Simulation summary

| Compound | Space group | System | Method | Lowest optical-branch frequency at the BZ center (negative for an imaginary mode) [cm⁻¹] |
|---|---|---|---|---|
| B3 aluminium arsenide | - | -2% biaxial strain in the (001) plane | PBE | 353.4 |
| R8 Si | R-3 | - | PBEsol | 116.3 |